Calculated properties

According to PBEsol, a-LaSi2 (from a melt-quench simulation) (remark: a learned potential made the glass) has a shortest d(La–La) of 3.31 Å, a d_min(La–Si) of 2.83 Å and a shortest d(Si–Si) of 2.28 Å.